{"formula": "wolframite-type FeVO4", "sg": "P2/c", "case": "(001) surface, 7.1 Å film", "xc": "HISS", "remark": "not the ground state", "conduction band minimum below the vacuum level [eV]": 5.3}
{"formula": "Na5H4F", "sg": "R-3m", "case": "Na_i^{0} center, 30-atom simulation cell", "xc": "DFT (LDA)", "remark": "doubtful", "net spin magnetic moment per cell [μ_B]": 0.000, "largest local magnetic moment (spin contribution) [μ_B]": 0.000}